DFT results

Task: estimate the vdW-DF-C09 result for Cu2Ni2Ru (I4/mmm).
Answer: average DOS within approximately ±0.2 eV of the Fermi level 1.331 states/eV per atom, spin polarization near E_F -45.09 % and highest spin magnetic moment among all atomic sites 0.509 Bohr magnetons

Task: estimate the WC result for L12 Ag3Au (Pm-3m).
Answer: average DOS within approximately ±0.2 eV of the Fermi level 0.301 states/eV per atom and mean Fermi velocity ⟨v_F⟩ 11.11 10⁵ m/s

Task: estimate the DFT (PBEsol) result for Zr3TeSe3S2 (R3) (using the Pt3TeSe3S2 cell parameters).
Answer: average DOS within approximately ±0.2 eV of the Fermi level 0.283 states/eV per atom

Task: estimate the DFT (PBEsol) result for Li2NF (P-6m2) (P = 5 GPa).
Answer: average DOS within approximately ±0.2 eV of the Fermi level 0.101 states/eV per atom

Q: What does DFT (PBE) give for Al3CuHf2 (Cm) (-3% isotropic strain within the (001) plane)?
A: The average DOS within approximately ±0.2 eV of the Fermi level is 0.392 states/eV per atom.

Q: What does DFT (PBE) give for Ga2AgLi (Fm-3m) (using the LiPdGa2 cell parameters)?
A: The average DOS within approximately ±0.2 eV of the Fermi level is 0.273 states/eV per atom and the mean Fermi velocity ⟨v_F⟩ is 11.47 10⁵ m/s.

Q: What does r2SCAN meta-GGA give for VTi3HfN5 (Cm) (+1% isotropic strain within the (100) plane)?
A: The average DOS within approximately ±0.2 eV of the Fermi level is 0.373 states/eV per atom, the strain energy E_s is 3.097 meV per atom and the mean biaxial stress (tension positive) is 5.356 GPa.

Task: estimate the DFT (PBEsol) result for HfNiSi2 (Pmn21) (+1.5% biaxial strain in the (001) plane, other dimensions held).
Answer: average DOS within approximately ±0.2 eV of the Fermi level 0.301 states/eV per atom, strain energy E_s 7.469 meV per atom and mean biaxial stress (tension positive) 5.657 GPa

Q: What does revTPSS give for Mo3Sb2 (R-3m) (P = 6 GPa)?
A: The average DOS within approximately ±0.2 eV of the Fermi level is 0.753 states/eV per atom.

Task: estimate the r2SCAN meta-GGA result for PdAu4Ag (P-6m2) (remark: doubtful).
Answer: average DOS within approximately ±0.2 eV of the Fermi level 0.309 states/eV per atom

Task: estimate the r2SCAN+rVV10 result for MgCu2 (I4/mmm) (+3% uniaxial strain along [100], other dimensions held).
Answer: average DOS within approximately ±0.2 eV of the Fermi level 0.309 states/eV per atom and mean Fermi velocity ⟨v_F⟩ 10.94 10⁵ m/s

Q: What does GFN1-xTB (tight binding) give for ZrSi3C2Ge2 (R3m) (at 8 GPa)?
A: The average DOS within approximately ±0.2 eV of the Fermi level is 0.540 states/eV per atom.

Task: estimate the r2SCAN meta-GGA result for LaIr2 (Fd-3m) (remark: doubtful).
Answer: average DOS within approximately ±0.2 eV of the Fermi level 0.467 states/eV per atom

Task: estimate the revPBE result for WTi (Cmmm) (+2% (001) biaxial strain, out-of-plane dimension fixed).
Answer: average DOS within approximately ±0.2 eV of the Fermi level 1.466 states/eV per atom, mean Fermi velocity ⟨v_F⟩ 3.774 10⁵ m/s, strain energy E_s 18.52 meV per atom and mean biaxial stress (tension positive) 8.361 GPa

Q: What does DFT-LDA give for mitrofanovite Pt3Te4 (R-3m) (-0.8% isotropic strain within the (0001) plane)?
A: The average DOS within approximately ±0.2 eV of the Fermi level is 0.326 states/eV per atom, the strain energy E_s is 1.529 meV per atom and the mean biaxial stress (tension positive) is -1.318 GPa.

Q: What does DFT (PBEsol) give for Al2In2Eu (Imm2) (remark: doubtful)?
A: The average DOS within approximately ±0.2 eV of the Fermi level is 0.384 states/eV per atom and the spin polarization near E_F is 29.47 %.

Q: What does WC give for VZn3 (Pm-3m)?
A: The average DOS within approximately ±0.2 eV of the Fermi level is 0.461 states/eV per atom, the mean Fermi velocity ⟨v_F⟩ is 3.789 10⁵ m/s, the modulus of rigidity (Hill average) is 80.46 GPa, the Hill-averaged Young's modulus is 203.1 GPa, the elastic constant C11 is 212.0 GPa and the elastic constant C12 is 107.2 GPa.

Task: estimate the r2SCAN+rVV10 result for Nb5VN3 (Cm) (-1.5% biaxial strain in the (001) plane).
Answer: average DOS within approximately ±0.2 eV of the Fermi level 0.408 states/eV per atom

Task: estimate the LDA (VWN) result for WTiTe4 (P-6m2) (using the NbWTe4 cell parameters).
Answer: average DOS within approximately ±0.2 eV of the Fermi level 0.385 states/eV per atom

Q: What does RPBE give for WTaC2 (Pmm2) (+1% isotropic strain within the (001) plane)?
A: The average DOS within approximately ±0.2 eV of the Fermi level is 0.628 states/eV per atom and the mean Fermi velocity ⟨v_F⟩ is 3.622 10⁵ m/s.

In the lab, FeLaO3 (Pnma) shows an ordered moment of 4.6 μB (for Fe).
Q: What does DFT (PBEsol) give for FeLaO3 (Pm-3m)?
A: The average DOS within approximately ±0.2 eV of the Fermi level is 0.482 states/eV per atom, the spin polarization near E_F is -63.80 % and the highest spin magnetic moment among all atomic sites is 2.417 Bohr magnetons.

Task: estimate the r2SCAN meta-GGA result for B2 MnNi (Pm-3m).
Answer: average DOS within approximately ±0.2 eV of the Fermi level 0.561 states/eV per atom, mean Fermi velocity ⟨v_F⟩ 4.326 10⁵ m/s, spin polarization near E_F -44.55 % and highest spin magnetic moment among all atomic sites 3.663 Bohr magnetons

Q: What does DFT (PBE) give for YCo4Ni (P-6m2) (+2.25% shear strain between [11-20] and [0001])?
A: The average DOS within approximately ±0.2 eV of the Fermi level is 1.393 states/eV per atom, the spin polarization near E_F is -75.36 %, the highest spin magnetic moment among all atomic sites is 1.516 Bohr magnetons, the strain energy E_s is 0.849 meV per atom and the τ_shear is 0.934 GPa.

Q: What does PBE+D3(BJ) give for In3Ag7 (C2)?
A: The average DOS within approximately ±0.2 eV of the Fermi level is 0.265 states/eV per atom.

Task: estimate the DFT (PBE) result for AgCo (Cmmm).
Answer: average DOS within approximately ±0.2 eV of the Fermi level 1.056 states/eV per atom, mean Fermi velocity ⟨v_F⟩ 3.353 10⁵ m/s, spin polarization near E_F -73.30 % and highest spin magnetic moment among all atomic sites 1.832 Bohr magnetons

Q: What does SCAN give for VWS3Se (P3m1)?
A: The average DOS within approximately ±0.2 eV of the Fermi level is 0.182 states/eV per atom, the spin polarization near E_F is -55.65 % and the highest spin magnetic moment among all atomic sites is 0.977 Bohr magnetons.

Q: What does WC give for WSi2 (Fm-3m)?
A: The average DOS within approximately ±0.2 eV of the Fermi level is 0.773 states/eV per atom and the energy per atom referenced to the P6222 structure is 824.3 meV per atom.

Q: What does AM05 give for HfCu2MgO4 (P-6m2) (using the MgCu2TiO4 cell parameters) (remark: doubtful)?
A: The average DOS within approximately ±0.2 eV of the Fermi level is 0.484 states/eV per atom.

Q: What does DFT (PBE) give for Al4NiPt3 (R3) (+1% isotropic strain within the (0001) plane)?
A: The average DOS within approximately ±0.2 eV of the Fermi level is 0.197 states/eV per atom.

Q: What does BLYP give for Ru2SrBaO6 (Fm-3m)?
A: The average DOS within approximately ±0.2 eV of the Fermi level is 0.495 states/eV per atom, the spin polarization near E_F is 2.14 % and the highest spin magnetic moment among all atomic sites is 1.067 Bohr magnetons.

Task: estimate the DFT (PBEsol) result for AlAg (P-6m2).
Answer: average DOS within approximately ±0.2 eV of the Fermi level 0.242 states/eV per atom and mean Fermi velocity ⟨v_F⟩ 9.586 10⁵ m/s

Task: estimate the PW91 result for Mo2N (R-3m) (-0.75% biaxial strain in the (0001) plane).
Answer: average DOS within approximately ±0.2 eV of the Fermi level 0.573 states/eV per atom and mean Fermi velocity ⟨v_F⟩ 3.992 10⁵ m/s